compound  symmetry  case  functional  remark  result
NaZn4Sb3 (10-11)  P63/mmc, no. 194  -  r2SCAN+rVV10  -  E_surf 0.5 J m-2
Li2SiS3 (100)  Cmc21, no. 36  -  r2SCAN+rVV10  -  E_surf 0.4 J m-2
V6FeGe  Pm-3  -  r2SCAN meta-GGA  -  theoretical bandgap 0.0 eV
Ag2InGaS4  I-42m, no. 121  -  r2SCAN meta-GGA  -  net magnetic moment μ 0.0 μB per atom
PbSnTeSe  R3m  -  r2SCAN+rVV10  -  density 7.29 g/cm3; energy above the lowest-energy combination of other phases 26 meV/atom; cohesive energy of the solid 3.40 eV atom⁻¹
CaNb3O6  Immm, no. 71  -  r2SCAN meta-GGA  -  bulk modulus 184 GPa
Ca3MgSe4  P4/mmm, no. 123  -  the Bethe-Salpeter equation (on r2SCAN's bands)  -  S_1 exciton binding energy (BSE) 0.156 eV; E(first non-dark singlet) − E(S_1) 0.000 meV
Cu2ZnSiSe2S2 (010)  Pc, no. 7  -  r2SCAN meta-GGA  -  E_surf 0.3 J m-2
ZrTaSi  Pnma, no. 62  -  Ziman's formula (on r2SCAN's electron-phonon coupling, with PBEsol's spin-orbit correction)  -  (1/ρ)(dρ/dT) of the phonon-limited resistivity at 300 K in r2SCAN with any SOC correction 0.382 % per K
BaMn2O4  P21/m, no. 11  -  r2SCAN+U  -  bulk modulus 99 GPa
Hg4TeS3  Pmn21, no. 31  -  r2SCAN+rVV10  -  net magnetic moment μ 0.0 μB per atom
TmSc(BO3)2 (01-12)  R-3, no. 148  -  r2SCAN meta-GGA  -  E_surf 1.1 J m-2
La2ZnMnO6  R-3  -  HSE06 hybrid DFT  -  HSE06 maximum zone-center phonon frequency without the non-analytical term correction 716 1/cm; integrated molar absorption coefficient of the strongest IR line at the HSE06 level 2512 km/mol per formula unit; ΣI_IR/V (all modes, HSE06) 84.52 km/mol per Å³; fraction of the total IR intensity in the strongest line (HSE06) 25 %; frequency ω of the mode with the highest IR intensity at the HSE06 level 427 1/cm
BaCu4S4  P-3m1, no. 164  -  r2SCAN+rVV10  -  net magnetic moment μ 0.0 μB per atom
tristrontium tungstate (Sr3WO6)  P21/c, no. 14  -  r2SCAN meta-GGA  -  formation energy per atom -3.0 eV atom⁻¹
YNi4In6  I-42m, no. 121  -  r2SCAN meta-GGA  -  formation energy per atom -0.3 eV atom⁻¹
YAgCr2O8  I-4m2  -  r2SCAN meta-GGA  -  bulk modulus 98 GPa
chalcopyrite magnesium silicon arsenide  -  -  HSEsol  without LO-TO splitting  highest phonon wavenumber at q = 0 (without LO–TO splitting) 409 1/cm
In5As3S3  Pmm2, no. 25  -  HSE06 hybrid DFT  -  theoretical bandgap 1.0 eV
PbFCl-type samarium oxide chloride  -  -  HSE06, without spin-orbit coupling  4f levels left out  theoretical band gap energy E_g of the photodiode material 6.20 eV
PbZrO4  P2/c, no. 13  wavelength: 248, thickness: 2000, diameter: 50, bias: 3, gap: HSE06, bands: semilocal  AMSET (on r2SCAN's bands)  -  electron mobility in the photodiode 67.5 cm² V⁻¹ s⁻¹; hole mobility in the photodiode 5.8 cm² V⁻¹ s⁻¹
ZrSn2O6  P42/mnm  -  r2SCAN meta-GGA  -  formation energy per atom -2.4 eV atom⁻¹
G-phase Ta6Co16Ge7  -  -  r2SCAN meta-GGA  -  maximum local moment m_max 1.28 μ_B; μ_0M 0.00 T; unsigned degree of spin polarisation at E_F 0.00 %; energy of the lowest non-ferromagnetic order relative to the ferromagnetic state -16 meV per magnetic atom
Sc3HgN  Pm-3m, no. 221  -  r2SCAN meta-GGA  -  net magnetic moment μ 0.0 μB per atom
Ga2GeTe  I-42d, no. 122  temperature: 300, mass of: Ge, mass: 118.7  Boltzmann equation in r2SCAN, with Ge's mass set to 118.7  -  relative coherence contribution to the lattice thermal conductivity at 300 K (BTE, r2SCAN, one element's mass changed) 1.00 %; r2SCAN BTE 4ph share of heat-carrying phonon scattering at T = 300 K with mass substitution on one element 10.0 %; phonon mean free path at 50% cumulative lattice thermal conductivity at 300 K (BTE, r2SCAN, one element's mass changed) 109.2 nm; r2SCAN phonon thermal conductivity in the a direction at 300 K from Boltzmann transport theory with one element's mass artificially altered 10.80 W/mK; κ_L along b at 300 K (r2SCAN, phonon BTE, modified mass for one element) 10.80 W/mK; c-axis lattice thermal conductivity at 300 K from the Boltzmann transport equation in r2SCAN with the atomic mass of one element altered 9.76 W/mK
TlCuHfSe3  Cmcm, no. 63  -  HSE06 hybrid DFT  -  formation energy per atom -1.0 eV atom⁻¹
aluminum orthoniobate (AlNbO4)  P2/c, no. 13  -  r2SCAN meta-GGA  -  rigidity modulus 95 GPa; elastic modulus (E) 248 GPa
Ag2ZrTeO6 (11-23)  R-3, no. 148  -  r2SCAN meta-GGA  -  E_surf 1.1 J m-2
Cu2HgSiSe3S  Cm, no. 8  -  r2SCAN meta-GGA  -  high-frequency dielectric constant 10.46; lowest optical phonon frequency at Γ 34 1/cm; frequency of the highest optical mode at the Γ point (LO–TO splitting included) 481 1/cm; 1/ε_∞ − 1/ε_0 0.0312
Nd2Rh4Sn3 (131)  Cmce, no. 64  -  r2SCAN meta-GGA  -  E_surf 1.2 J m-2
Ta6Nb5  C2/m, no. 12  -  r2SCAN+rVV10  -  volume per atom 18 Å3/atom
CuHg2InSe4  I-42m, no. 121  -  HSE06 hybrid DFT  -  theoretical direct gap E_g^dir 0.25 eV; theoretical E_g^SOC 0.15 eV